Calculated properties

GGA-PBEsol run on MgNbCo2, (110) film, about 11 Å thick, with Ga for the outermost Mg finished: net magnetic moment μ = 0.05 Bohr magnetons per atom
TASK run on Mo2 Nb1 Se6 Te2 V1 (space group Imm2, orthorhombic) finished: net magnetic moment μ = 0.17 Bohr magnetons per atom
AM05 run on Cr1 Hf2 N4 Zr1 (space group Pmmm, orthorhombic) finished: net magnetic moment μ = 0.32 Bohr magnetons per atom
GGA-PBEsol run on MnBiO4 (space group Cmmm), (010) surface, 6.7 Å film finished: net magnetic moment μ = 0.41 Bohr magnetons per atom
r²SCAN run on Mn3 Si1 Ta2 (space group P63/mmc, hexagonal), (10-10) facet, 12.5 Å thick film finished: net magnetic moment μ = 0.88 Bohr magnetons per atom
GGA-PBEsol run on Ta5Mn4Fe (space group P4/mmm), (101) surface, 8.9 Å film (remark: doubtful) finished: net magnetic moment μ = 0.43 Bohr magnetons per atom
HSE run on Co1 Fe3 Mn1 Ni1 (space group P4mm, tetragonal), (110) facet, 3.5 Å thick film finished: net magnetic moment μ = 2.69 Bohr magnetons per atom
r²SCAN run on In1 Np2 Rh2 (space group P4/mbm, tetragonal) finished: net magnetic moment μ = 1.50 Bohr magnetons per atom
TM run on Al2 Cu2 Fe1 In2 (space group F222, orthorhombic) finished: net magnetic moment μ = 0.23 Bohr magnetons per atom
r²SCAN run on CoNi4 (space group R-3m), (10-11) surface, 8.5 Å film finished: net magnetic moment μ = 0.97 Bohr magnetons per atom
r²SCAN run on Fe2 Pt3 V1 (space group P4/mmm, tetragonal), (110) facet, 7.6 Å thick film (remark: doubtful) finished: net magnetic moment μ = 1.22 Bohr magnetons per atom
vdW-DF-cx run on SrNiF4, (010) film, about 7 Å thick (on the ordered crystal's own axes) (remark: not the ground state) finished: net magnetic moment μ = 0.33 Bohr magnetons per atom
GGA-PBEsol run on Cl4 F1 H3 K2 V2 (space group Fmmm, orthorhombic) finished: net magnetic moment μ = 0.33 Bohr magnetons per atom
MS-B86bl run on Nd1 Pt1 (space group Cmcm, orthorhombic) finished: net magnetic moment μ = 1.65 Bohr magnetons per atom
SOGGA11 run on Fe1 Mn1 Ni3 Pt3 (space group Pmmm, orthorhombic) finished: net magnetic moment μ = 1.16 Bohr magnetons per atom
r²SCAN run on Co3 Fe4 (space group I4/mmm, tetragonal), (001) facet, 9.8 Å thick film finished: net magnetic moment μ = 2.58 Bohr magnetons per atom